Computed values

PBEsol+D3(BJ) gives In_{Mg} (site 1 of 3) in Cd3Mg3S4Te2 [Cm] (1 in 9) a computed energy gap between occupied and unoccupied states of 0.000 eV.
DD-r2SCANH gives Mo substituting for Mg in MgO2 [Pa-3] (1 in 16) a computed energy gap between occupied and unoccupied states of 4.207 eV.
HSE06 hybrid DFT predicts that Pb_{Au} in AuAcAsH [P3m1] (1 in 8) has a computed energy gap between occupied and unoccupied states of 0.000 eV.
GGA-PBEsol gives Se_{As} (site 3 of 4) in Al2InAs2Sb [P3m1] (1 in 12) a computed energy gap between occupied and unoccupied states of 0.000 eV.
vdW-DF3-opt1 predicts that Pb_{Au} in SnAuScS2Se [Cmcm] (1 in 6) has a computed energy gap between occupied and unoccupied states of 0.000 eV.
DFT-LDA gives Bi_{Sb} (site 3 of 3) in Al4In2As3Sb3 [P3m1] (1 in 12) a computed energy gap between occupied and unoccupied states of 0.000 eV.
DFT-LDA gives In_{Sn} in ordered Sn0.125Si0.375Ge0.5 [Fmm2] (1 in 4) a computed energy gap between occupied and unoccupied states of 0.000 eV.
vdW-DF-cx predicts that In6SnP4As2Sb [C2] (far pair) has a computed energy gap between occupied and unoccupied states of 0.000 eV.